DFT results

Q: What does PBEsol ΔSCF on r2SCAN+rVV10 geometries give for a C atom (in C12H29N3Ta; bonded to 2 H, N and C; one of 4 alike) of the adsorbed product of the step O-H* + Ta(NtBu)(NEt2)3 → O-Ta(NtBu)(NEt2)2* + HNEt2 on hydroxylated (-111) face of monoclinic-phase HfO2 bearing 2.3 terminal and 2.3 bridging OH groups per square nanometer (coverage 0.76 per nm²) (remark: not checked against measurements; the product may have lower forms)?
A: The core-level C 1s binding-energy shift (relative to C bonded to 2 H, N and C in gaseous Ta(NtBu)(NEt2)3, a mean over 6 such atoms) is -0.49 eV.

Q: What does HSE06 ΔSCF on r2SCAN+rVV10 geometries give for a C atom (in a molecule with no bond to the surface; bonded to 3 H and C; one of 3 alike) of intact adsorbed tBuNH2 on low-cristobalite SiO2 (101) facet terminated by single silanols at 4.9/nm² (coverage 0.61 per nm²) (remark: not checked against measurements)?
A: The core-level C 1s binding-energy shift (relative to C bonded to 3 H and C in gaseous tBuNH2) is 0.06 eV.